Computed values

Calculations on the etch step *Mo + *OH + HCl(g) → *Mo-Cl + H2O(g) (HCl turning OH into H2O; once the site has reacted with 1 HCl) on Mo(110), with half a layer of O in threefold hollows (2×1) (1.12 nm² cell) with RPBE//r2SCAN+rVV10 (remark: not checked against measurements; other bonds change too) yield a reaction energy (from the separated reactants to the separated products, at the best site found) of -0.53 eV.
Calculations on H-terminated Ge(110) (one H per top Ge) with 1.5 O per nm² adsorbed (1.36 nm² cell) with r2SCAN+rVV10 yield a number of broken back bonds in the cell of 0.
With LAK on r2SCAN geometries, we obtain for a Zn atom (bonded to 4 O and 1 H; to 4 O without the defect; 2.22 Å from the defect) at an O vacancy with one H 3.7 Å away (charge +1; as H on metal; the missing O was bonded to 3 In and 2 Zn; the metals nearest to the vacant site are Zn at 2.2 Å, In at 2.2 Å, In at 2.3 Å, In at 2.5 Å and Zn at 2.5 Å) in a-In–Ga–Zn–O with cation ratio In:Ga:Zn = 2:1:3 (remark: such values missed their lab check; a learned potential made the glass) a quadrupole coupling C_Q of ⁶⁷Zn of 21.0 MHz.
With PBEsol, we obtain for Mg on Hf's site in a stack of monoclinic HfO2(010) between TiN(001) electrodes with 7.5 more O per nm² (3.1 Å from the electrode's outer plane at interface 1, in the monoclinic HfO2, at a site bonded to 7 O, 9.4×10¹³ per cm²) (remark: one site in one model) a number of Bader electrons that the electrode gains from the defect of -0.62 and a Bader charge of the Mg atom of 1.75 e.
With r2SCAN with half a core hole, we obtain for an O atom (neighbours Zn at 2.00 Å (which has 4 O), In at 2.12 Å (5 O), In at 2.17 Å (5 O), In at 2.42 Å (6 O); 2.68 Å from the defect) at an O vacancy (charge +2; the missing O was bonded to 2 In and 2 Zn; nearest metals Zn at 2.2 Å, Zn at 2.7 Å, In at 2.8 Å, In at 3.0 Å and Zn at 3.1 Å) in amorphous indium zinc oxide with an atomic In:Zn ratio of 1:2 (1 eV broadening, energy scale calibrated to ZnO's measured peak) (remark: such values missed their lab check; a learned potential made the glass) an onset of the O K-edge absorption (where the cross-section reaches 0.25 Mb) of 530.89 eV, a centroid of the O K-edge absorption (over 528 to 548 eV) of 538.49 eV, a peak energy of the O K-edge absorption (1st of 3 peaks) of 532.6 eV, a peak energy of the O K-edge absorption (2nd of 3 peaks) of 535.3 eV and a peak energy of the O K-edge absorption (3rd of 3 peaks) of 540.3 eV.
Calculations on the aqueous cleavage of the Ge-H bond of GeH3-H by NH2O⁻ (3 further explicit waters, etchant at 1 mol/L, direct path with no adduct) with ωB97M-V/SMD//B3LYP-D4 (remark: this method missed its lab check) yield a Gibbs energy of the reactant complex relative to the separated reactants (25 °C) of 23.0 kJ/mol, a Gibbs energy of the intermediate relative to the separated reactants (with the bond broken and a new group on the center, 25 °C) of 113.1 kJ/mol, a Gibbs energy of the second transition state relative to the separated reactants (H transfer, 25 °C) of 117.0 kJ/mol and a Gibbs energy of the product complex relative to the separated reactants (25 °C) of 15.0 kJ/mol.
Calculations on Si3H8* dissociation to SiH3SiHSiH3* + H* on the (112) face of Si-terminated tetragonal WSi2 carrying 4.0 N(CH3)2 per nm² (1.24 nm² cell) with r2SCAN+rVV10//rev-vdW-DF2 (remark: the same calculation in rev-vdW-DF2 missed its lab check on clean surfaces' barriers; it binds differently on the clean surface) yield an energy of the transition state less that on the clean surface, both relative to the gas of 0.85 eV.
With DD-PBE0 on HSE06 geometries, we obtain for Ag on C's site in C (Fd-3m) (charge -2, spin 1/2, about Cs symmetry, nucleus: C with 3 C at 1.48 to 1.49 Å and 1 Ag at 1.91 Å, with the most spin) an isotropic ¹³C hyperfine coupling a of 61.4 MHz, an axial ¹³C hyperfine coupling b (A∥ = a + 2b) of 43.2 MHz and a net spin on the atom (in its Voronoi cell) of 0.343 electrons.
With DD-PBE0, we obtain for substitutional Cl on the O site in amorphous In-Ga-O (In:Ga = 1:5) (at an O site originally bonded to Ga at 1.85 Å, Ga at 1.90 Å, Ga at 1.91 Å, Fermi level at the conduction band minimum, against ½Cl2 and ½O2) (remark: a learned potential made the glass; not checked against measurements; one site in one model; includes a lasting rearrangement of the glass) a formation energy (charge +1) of 3.96 eV and a formation energy (charge -1) of 4.14 eV.
With HISS, we obtain for H interstitial (H_i) near the interface, o-HfO2(100) on a-SiO2 (4.0 Å into the orthorhombic HfO2 from interface 2, bonded to 1 O at charge +1, bonded to 3 Hf at charge -2) (remark: one site in one model; the H stays a proton, with its electrons on the stack's own atoms; the same calculation in HSE06 missed its lab check) an effective correlation energy U (charge 0) of -3.03 eV.
With PBEsol, we obtain for polar orthorhombic (Pca21) Hf0.5Zr0.5O2 ((101) film at -2% biaxial strain, one quasi-random Hf16Zr16O64 cell, uniform polarization reversal with the polar and spacer layers swapping roles) (remark: not checked against measurements) a spontaneous polarization (half the charge switched along c) of 58.7 μC/cm².
With RPBE//rev-vdW-DF2, we obtain for Ni2Al3(10-11)-Al surface carrying an atomic N adlayer (1.21 nm² cell) (remark: not checked against measurements; the surface itself rearranges) a mean formation energy per adsorbate (10.8 per nm², against N2(g)) of -0.96 eV.
With LDA, we obtain for a bilayer of ZrSSe (Se-Zr-S from the bottom) on GaSe sliding from AbbA BcA to AbbA CaB stacking (sites lettered from the bottom, anions in capitals, strained to a common lattice) (remark: not checked against measurements) a peak interlayer shear stress (out of AbbA BcA stacking) of 448 MPa.
Calculations on diffusion of the interstitial O in bulk C54 TiSi2 with r²SCAN (remark: this method missed its lab check) yield a migration barrier of 0.46 eV.
With HSE06, we obtain for P on Si's site with added H near the interface of HfO2 on Si(001) (0.4 Å into the Si from interface 1, the upper (001) face of Si against HfO2) (remark: one site in one model) a net spin moment (charge state 0) of 0.00 μB.
With r2SCAN+rVV10, we obtain for the etch step (*O)3SiCl + HCl(g) → (*O)2SiCl2 + *OH (HCl breaking the Si-O back bond) on (101)-oriented SiO2 in the alpha-cristobalite phase with 4.9 surface Cl atoms per nm² (1.63 nm² cell) (remark: this method missed its lab check on barriers) an activation barrier (from the adsorbed state) of 1.61 eV, a transition-state energy (relative to the separated reactants) of 1.42 eV, a reverse barrier of 0.63 eV and an overall barrier (largest rise from any state to a later one) of 1.61 eV.
Calculations on the elementary step Si3H8* → SiH3SiH2* + SiH3* on NiSi(111) (Ni/Si termination) precovered with 6.9 Cl per nm² (1.16 nm² cell) with r2SCAN+rVV10//rev-vdW-DF2 (remark: the same calculation in rev-vdW-DF2 missed its lab check on clean surfaces' barriers; it binds differently on the clean surface) yield an energy of the transition state less that on the clean surface, both relative to the gas of 1.65 eV.
With r²SCAN, we obtain for an O atom (bonded to 2 In and 1 Ga; 3.96 Å from the defect) at interstitial H (charge -1; as a hydroxyl; nearest metals Ga at 2.4 Å, In at 2.7 Å, Ga at 2.8 Å, Ga at 3.0 Å and Ga at 3.0 Å) in a-In–Ga–Zn–O with cation ratio In:Ga:Zn = 3:2:1 (remark: not checked against measurements; a learned potential made the glass; metals trap two of the electrons, and in HSE06 such forms are almost never as stable as charge +1; without the cell's charged background, about 0.2 eV higher per unit of positive charge; with the core hole its sign may differ) an initial-state O 1s binding-energy shift (relative to its element's mean in the defect-free film) of -0.41 eV and an initial-state O 1s binding-energy shift (relative to the same atom without the defect) of 0.40 eV.
With HISS, we obtain for vanadium incorporated on the Si sublattice in sinoite (disilicon dinitride oxide) (net spin 1 μB at charge 0 and 2 μB at charge -1) (remark: such values missed their lab check) an emission width at 0 K (electron capture at charge 0) of 0.64 eV and an emission width at 0 K (hole capture at charge -1) of 0.64 eV.
Calculations on Ag incorporated on the Zr sublattice in monoclinic zirconium oxide (P21/c, #14) (charge +2, spin 1/2, about C1 symmetry, nucleus: O with 3 Zr at 2.07 to 2.13 Å, 2.67 Å from the atom with the most spin) with r2SCAN on HSE06 geometries (remark: a lower, rearranged state exists) yield a net spin on the atom (in its Voronoi cell) of 0.084 electrons.
With HSE06, we obtain for an O vacancy with added N near the interface of amorphous Al2O3 on bixbyite In2O3(001) (2.4 Å into the bixbyite In2O3 from interface 1) (remark: one site in one model; the defect moves or rebonds away from this site; includes a wider rearrangement of the stack; an unsure charge correction; not checked against measurements) a binding energy (positive if bound) relative to a free N atom (Fermi level at mid-gap of bixbyite In2O3) of 3.06 eV.
With B3LYP-D4/C-PCM, we obtain for the fourth transition state in the aqueous cleavage of the Si-O bond of Si(NH2)3-OSiH3 (a cluster model of silicon oxynitride) by HO2⁻ (keeping its O-O bond) (3 further explicit waters, etchant at 1 mol/L, associative path; at this point: Si-O breaks) a Si-O distance (bond to the leaving group) of 2.493 Å and a magnitude of the imaginary frequency of 106 cm-1.
With r2SCAN + one-dimensional multiphonon theory with HSE06 coupling, we obtain for the O vacancy complexed with Mg incorporated on the Al sublattice in α-aluminium oxide (R-3c, #167) (net spin 0 μB at charge +1 and 1 μB at charge 0) (remark: depends on where the coupling is taken; such values missed their lab check badly, and real capture can be far faster) a direct multiphonon capture cross-section at 300 K (hole capture at charge 0) of 8.1e-20 cm².
With optB86b-vdW on r2SCAN geometries, we obtain for La migration by the vacancy mechanism in Ag (Fm-3m) (on Ag's site, paired with a vacancy of Ag) (remark: not checked against measurements) a migration barrier (in all three dimensions) of 0.58 eV, a top of the highest hop in which the guest moves (above the lowest guest-vacancy pair) of 0.12 eV and a solute-vacancy binding energy (positive if they attract) of 0.35 eV.
Calculations on H migration by the interstitial mechanism in Ta4N3 (I4/mmm) (at the highest saddle for diffusion within the (001) plane, H next to 2 Ta and 1 N) with r²SCAN yield a Bader charge of H of -0.41 e and a Bader volume of H of 3.4 Å³.
Calculations on NF3 adsorbed on bare Pd(111) (coverage 0.95 per nm², reacted: split into NF2 (on Pd) and F (on Pd), 1 F-N bond opened) with rev-vdW-DF2 (remark: the same calculation in r2SCAN+rVV10 missed its lab check; other products may be lower) yield a reactive adsorption energy from the gas (negative if exothermic) of -1.52 eV.
Calculations on the reaction MoH2Cp2* → MoH2(Cp)* + (Cp)* on Si-terminated tetragonal MoSi2(112) precovered with 4.8 CH3 per nm² (1.65 nm² cell) with optB88-vdW//rev-vdW-DF2 (remark: the same calculation in rev-vdW-DF2 missed its lab check on clean surfaces' barriers; the surface itself rearranges; the layer rearranges into a higher form than its reference, and a lower one may exist; DFT didn't follow the whole path) yield an activation barrier from the adsorbed reactant of 2.66 eV and an energy of the transition state relative to the gas-phase reactant of 2.04 eV.
Calculations on CdTe (F-43m) at a substitutional In doping level of 9.0×10²⁰ cm⁻³ (Cd-site dopant fraction x = 6.25%) (periodic array of neutral dopants, at the undoped r2SCAN+rVV10 lattice, no spin-orbit coupling) with TASK on r2SCAN geometries (remark: not checked against measurements; its carriers are neither clearly free nor bound) yield a shift of the valence band edge on doping (aligned at the host's cores) of -0.020 eV, a spectral weight kept by the valence band edge of 99 %, a share of the valence band edge on In of 0.4 % and a spin splitting of the valence band edge (minority minus majority) of 0.022 eV.
Calculations on a Si antisite on the C site complexed with a C antisite on the Si site in 4H-carborundum (in its lowest form at each charge) with r²SCAN (remark: not checked against measurements) yield a lowest principal value of the elastic dipole (positive if it expands the crystal) (charge 0) of 6.4 eV, a middle principal value of the elastic dipole (positive if it expands the crystal) (charge 0) of 6.9 eV and a highest principal value of the elastic dipole (positive if it expands the crystal) (charge 0) of 7.5 eV.
Calculations on a Zn atom (bonded to 4 O; 3.07 Å from the defect) at interstitial H (charge -1; as a hydroxyl; nearest metals Zn at 2.2 Å, Zn at 2.4 Å, Zn at 2.4 Å, Zn at 2.4 Å and Zn at 2.8 Å) in amorphous gallium zinc oxide with an atomic Ga:Zn ratio of 1:5 with LAK on r2SCAN geometries (remark: such values missed their lab check; a learned potential made the glass; it may ionize in a larger cell; metals trap two of the electrons, and in HSE06 such forms are almost never as stable as charge +1; includes a lasting rearrangement of the glass) yield a quadrupole coupling C_Q of ⁶⁷Zn of 16.1 MHz.
With rev-vdW-DF2, we obtain for the reaction RuOF4* → RuOF3* + F* on Ru(0001) precovered with 15.7 Zn per nm² (1.02 nm² cell) (remark: the barrier may be far too high, as the path may not begin at the reactant's lowest pose) a Ru-F distance in the transition state (breaking bond) of 2.10 Å, a magnitude of the transition state's imaginary frequency (rigid slab) of 348 cm-1, a net Bader charge on the adsorbate in the transition state of -2.23 e and a zero-point correction to the forward barrier of -0.04 eV.
Calculations on the third transition state in the aqueous cleavage of the Si-N bond of Si(NH2)3-N(SiH3)2 (a cluster model of silicon nitride) by HF with H3PO4 (3 further explicit waters, etchant at 1 mol/L, its parts already together, associative path; at this point: Si-O forms and H transfer) with ωB97M-V/SMD//B3LYP-D4 yield a Si-N Wiberg bond order (bond to the leaving group) of 0.70, an intrinsic atomic orbital charge on the central Si of 1.77 e, an intrinsic atomic orbital charge on the leaving N of -1.33 e and a Si-O Wiberg bond order (forming bond) of 0.12.